Q: What does r2SCAN meta-GGA give for interstitial sulfur (S_i) diffusion in TiSi (titanium silicide) (#62) (remark: not checked against measurements)?
A: The migration barrier for diffusion along [010] (without zero-point energy) is 1.47 eV and the migration barrier for diffusion along [010] (with zero-point energy) is 1.46 eV.

Task: estimate the RPBE on rescaled r2SCAN geometries result for P migration by the interstitial mechanism in RhSi (Pnma) (at rest P takes a site of Si and pushes that atom out) (remark: not checked against measurements; the lowest interstitial has a host atom off its site, which may take a high barrier to reach; in the undisturbed crystal it would dissolve less, bind to vacancies more strongly and perhaps move faster; one hop wasn't confirmed by a DFT saddle, so a barrier may be higher; reaching this path from the most stable site may cost more).
Answer: migration barrier for diffusion along [010] (without zero-point energy) 0.84 eV and migration barrier for diffusion along [010] (with zero-point energy from r2SCAN) 0.83 eV